free-standing (111) slab of polar orthorhombic (Pca21) HfO2 with 3 cation layers, c-axis polarization, per 45 Å² cell: 1 extra OH⁻ on the positive side, 1 extra H⁺ on the negative side | HSE06 on r2SCAN+rVV10 geometries (remark: not checked against measurements) | surface energy σ (mean of both faces, relative to the crystal and free H2O at 0 K): 0.97 J m⁻² | energy with respect to the bulk monoclinic (P21/c) phase and isolated H2O at 0 K: 527.8 meV per cation | polymorph energy of the bulk from which the slab was cut, measured from the monoclinic (P21/c) bulk: 72.4 meV per cation | H2O adsorption energy per pair of charges placed on the faces, relative to the clean slab (negative if exothermic): -1.740 eV
free-standing (101) slab of polar orthorhombic (Pca21) Hf0.5Zr0.5O2 with 4 cation layers, polarization along c, alternating Hf and Zr planes, 1 F⁻ adsorbed on the positive surface and as many O replaced by F on the negative surface per 37 Å² cell | one-shot HSE06 on r2SCAN+rVV10 orbitals and geometries (remark: not checked against measurements) | surface energy σ (mean of both faces, relative to the crystal and free HF and H2O at 0 K): 0.92 J m⁻² | energy above the monoclinic bulk (space group P21/c), with HF and H2O referenced to the free molecules at 0 K: 595.7 meV per cation | polymorph energy of the bulk from which the slab was cut, measured from the monoclinic (P21/c) bulk: 66.1 meV per cation | energy change ΔE on adding charges to the faces of the bare film by uptake of HF and loss of H2O (per pair, negative when favoured): -3.557 eV | ionization potential change ΔI compared with the bare slab (bulk valence band top to vacuum level, both faces averaged): 1.29 eV
slab model of the monoclinic ZrO2 (001) surface (P21/c, free-standing, 6 cation layers), O → NH substitution, 2 per 27 Å² on each side | PBEsol on r2SCAN+rVV10 geometries (remark: not checked against measurements) | surface energy σ (mean of both faces, relative to the crystal and free NH3 and H2O at 0 K): 2.67 J m⁻² | energy above the monoclinic bulk (space group P21/c), with NH3 and H2O referenced to the free molecules at 0 K: 744.9 meV per cation | E_sub per O replaced by NH (referenced to the clean slab, NH3 consumed, H2O formed, negative if favored): 0.939 eV